Computed values

ωB97M-V/SMD//B3LYP-D4 with 12 explicit outer waters gives [LaCl(OH)(H₂O)₆]⁺ in aqueous solution (snub disphenoid, spin singlet) a total outer-water charge (IAO) of 0.04 e.
ωB97M-V/SMD//B3LYP-D4 with 12 explicit outer waters predicts that [Hf(C₄H₃O₆)(OH)(H₂O)₄] in aqueous solution (square antiprismatic, singlet, ligand bound by 1 alcohol O and 2 carboxyl O, protonated at alcohol O; ligand, in any protonation state: L-tartrate) has a total outer-water charge (IAO) of -0.03 e.
ωB97M-V/SMD//B3LYP-D4 with 12 explicit outer waters gives the [BiF(H₂O)₇]2+ cation in aqueous media (snub disphenoid, spin singlet) a total outer-water charge (IAO) of 0.55 e.
ωB97M-V/SMD//B3LYP-D4 with 12 explicit outer waters predicts that [Ni(C₃H₅O₃)(H₂O)₄]⁺ in aqueous solution (octahedral, triplet, ligand bound by 1 alcohol OH and 1 carboxyl O, protonated at coordinated alcohol O; ligand, in any protonation state: L-lactate) has a total outer-water charge (IAO) of 0.32 e.
ωB97M-V/SMD//B3LYP-D4 with 12 explicit outer waters predicts that [TeO(C₂O₄)(OH)₃]- in aqueous media (octahedral, singlet, ligand bound by 2 carboxyl O; ligand, in any protonation state: oxalate) has a total outer-water charge (IAO) of -0.10 e.
ωB97M-V/SMD//B3LYP-D4 with 12 explicit outer waters predicts that [Ni(C₄H₄O₄)(H₂O)₅] in aqueous solution (octahedral, triplet, ligand bound by 1 carboxyl O; ligand, in any protonation state: succinate) has a total outer-water charge (IAO) of 0.02 e.
ωB97M-V/SMD//B3LYP-D4 with 12 explicit outer waters gives aqueous [Ga(C2H3N)(H2O)5]³⁺ (octahedral, singlet, ligand bound by 1 N; ligand, in any protonation state: acetonitrile) (remark: a structure keeps a stray imaginary mode) a total outer-water charge (IAO) of 0.84 e.
ωB97M-V/SMD//B3LYP-D4 with 12 explicit outer waters predicts that [RuF(OH)₂(H₂O)₃]⁺ in aqueous solution (octahedral coordination, spin triplet) has a total outer-water charge (IAO) of 0.50 e.
ωB97M-V/SMD//B3LYP-D4 with 12 explicit outer waters gives [Sn(SO₄)(H₂O)₃] in aqueous solution (seesaw, singlet, ligand bound by 1 sulfuryl O; ligand, in any protonation state: sulfate) a total outer-water charge (IAO) of 0.03 e.
ωB97M-V/SMD//B3LYP-D4 with 12 explicit outer waters gives aqueous [Co(NH3)2(OH)(H2O)3]⁺ (octahedral, quartet) a total outer-water charge (IAO) of 0.02 e.
ωB97M-V/SMD//B3LYP-D4 with 12 explicit outer waters predicts that aqueous [MoO3F(H2O)2]⁻ (octahedral, singlet) has a total outer-water charge (IAO) of -0.13 e.
ωB97M-V/SMD//B3LYP-D4 with 12 explicit outer waters gives [CrF₂(OH)(H₂O)₃] in aqueous solution (octahedral, spin multiplicity 4) a total outer-water charge (IAO) of 0.08 e.
ωB97M-V/SMD//B3LYP-D4 with 12 explicit outer waters gives [CrO₂(O₂)(H₂O)] in aqueous solution (roughly trigonal bipyramidal, singlet, ligand bound by 2 O; ligand, in any protonation state: peroxide) a total outer-water charge (IAO) of 0.18 e.
ωB97M-V/SMD//B3LYP-D4 with 12 explicit outer waters gives [Ta(C₄H₅NO₄)(OH)₃] in aqueous solution (octahedral, singlet, ligand bound by 1 amine N and 2 carboxyl O; ligand, in any protonation state: iminodiacetate) a total outer-water charge (IAO) of 0.09 e.
ωB97M-V/SMD//B3LYP-D4 with 12 explicit outer waters predicts that [MnF₃(H₂O)₃] in aqueous solution (octahedrally coordinated, four unpaired electrons, S = 2) has a total outer-water charge (IAO) of 0.15 e.
ωB97M-V/SMD//B3LYP-D4 with 12 explicit outer waters predicts that [Y(C₂O₄)(H₂O)₇]⁺ in aqueous solution (tricapped trigonal prismatic, singlet, ligand bound by 2 carboxyl O; ligand, in any protonation state: oxalate) has a total outer-water charge (IAO) of 0.39 e.
ωB97M-V/SMD//B3LYP-D4 with 12 explicit outer waters gives [Mg(NH₃)(OH)(H₂O)₄]⁺ in aqueous solution (oct., spin mult. 1) a total outer-water charge (IAO) of 0.06 e.
ωB97M-V/SMD//B3LYP-D4 with 12 explicit outer waters gives [GeF₄(H₂O)₂] in aqueous solution (oct., spin mult. 1) a total outer-water charge (IAO) of 0.37 e.
ωB97M-V/SMD//B3LYP-D4 with 12 explicit outer waters gives [Cr(C₆H₅O₇)(H₂O)₃] in aqueous solution (octahedral, quartet, ligand bound by 1 alcohol O and 2 carboxyl O, protonated at carboxyl O; ligand, in any protonation state: citrate) a total outer-water charge (IAO) of 0.17 e.
ωB97M-V/SMD//B3LYP-D4 with 12 explicit outer waters predicts that the [Ru(C₂H₃O₂)(H₂O)₅]2+ cation in aqueous media (octahedral, doublet, ligand bound by 1 carboxyl O; ligand, in any protonation state: acetate) (remark: a structure keeps a stray imaginary mode) has a total outer-water charge (IAO) of 0.60 e.
ωB97M-V/SMD//B3LYP-D4 with 12 explicit outer waters gives [SiF₄(OH)(H₂O)]- in aqueous media (oct., spin mult. 1) a total outer-water charge (IAO) of -0.05 e.
ωB97M-V/SMD//B3LYP-D4 with 12 explicit outer waters predicts that aqueous [BOF(OH)2]²⁻ (tetrahedral, singlet) has a total outer-water charge (IAO) of -0.66 e.
ωB97M-V/SMD//B3LYP-D4 with 12 explicit outer waters predicts that the [In(C₃H₆NO₃)(H₂O)₄]2+ cation in aqueous media (octahedral, singlet, ligand bound by 1 amine N and 1 carboxyl O, protonated at alcohol O; ligand, in any protonation state: L-serinate) has a total outer-water charge (IAO) of 0.66 e.
ωB97M-V/SMD//B3LYP-D4 with 12 explicit outer waters gives [GaF₂(H₂O)₄]⁺ in aqueous solution (oct., spin mult. 1) a total outer-water charge (IAO) of 0.51 e.